formula, symmetry, system, theory, remark, result
ordered NbW0.5Mo0.5, "F-43m, no. 216", "neutral Nb-on-Mo antisite defect, 32-atom host supercell", DFT (r2SCAN), -, density of electronic states g(E) within roughly 0.4 eV on either side of the Fermi level 0.692 states/eV per atom
Hf3RhS6(11-20) surface, "R-3, no. 148", film 9.1 angstroms in thickness, HSE03, -, density of electronic states g(E) within roughly 0.2 eV on either side of the Fermi level 0.241 states/eV per atom
InAl3PAs3, P3m1, "neutral H interstitial, 48-atom cell, from the pure elements", r2SCAN+D3(BJ)-ATM, doubtful: it includes the strain energy of another functional's geometry, defect formation energy 1.96 eV
Cd3Hg2Zn3S8, "P3m1, no. 156", "neutral S-site vacancy (site 6 of 8), relative to the pure elements, supercell of 48 atoms", WC, doubtful: it includes the strain energy of another functional's geometry, defect formation energy 3.89 eV
NbFe2In(110) surface, "Fm-3m, no. 225", film 4.3 angstroms in thickness, PBEsol+DMFT, -, calculated Eg 0.00 eV
ZnAl4As4Se, "R3m, no. 160", -, DFT-LDA, doubtful: it includes the strain energy of another functional's geometry, E_f -0.50 eV atom⁻¹
ZrTaSi(100) surface, "P4/nmm, no. 129", film 5.7 angstroms in thickness, HISS, -, calculated Eg 0.00 eV
half-Heusler ScNiSb(110) surface, -, film 6.4 angstroms in thickness, DFT-LDA, -, workfunction 3.91 eV
CsCl-type ruthenium aluminide, -, "Re substitutional on Ru, 1 in every 16 substituted", r2SCAN+SOC, -, density of electronic states g(E) within roughly 0.4 eV on either side of the Fermi level 0.687 states/eV per atom
Pd3CuZn(110) surface, "Cmcm, no. 63", film 7.9 angstroms in thickness, vdW-DF-cx, doubtful: it includes the strain energy of another functional's geometry, specific surface energy 2.02 J m⁻²
magnesium indium selenide (MgIn2Se4), "I-42m, no. 121", "(101)-oriented surface, film 10.3 angstroms in thickness", HSE12, -, calculated lowest direct bandgap 2.384 eV
Ca3Mg4Y2(10-10) surface, "P-3m1, no. 164", film 9.5 angstroms in thickness, hybrid DFT (HSE06), -, calculated Eg 0.00 eV